DFT results

TS2 (aqueous Ta–O cleavage by H2PO4⁻, TaO(OH)2-OTaO(OH)2 cluster model of Ta2O5) (3 further explicit waters, etchant at 1 mol/L, a path on which the metal first binds the new group; at this point: H transfer) was studied in ωB97M-V/SMD//B3LYP-D4, where its Wiberg bond index (WBI) for the Ta-O bond to the departing group equals 0.48, its IAO charge on the central Ta atom equals 1.90 e and its IAO charge q(O) of the leaving atom equals -0.85 e.

Within ωB97M-V/SMD//B3LYP-D4, the second intermediate in the aqueous cleavage of the Ta-O bond of TaO(OH)2-OTaO(OH)2 (a cluster model of Ta2O5) by H2O2 (keeping its O-O bond) (3 further explicit waters, etchant at 1 mol/L, a path on which the metal first binds the new group; at this point: with the bond whole and a new group other than water on the metal) is found to have a Wiberg bond index (WBI) for the Ta-O bond to the departing group of 0.91, an IAO charge on the central Ta atom of 2.01 e and an IAO charge q(O) of the leaving atom of -0.80 e.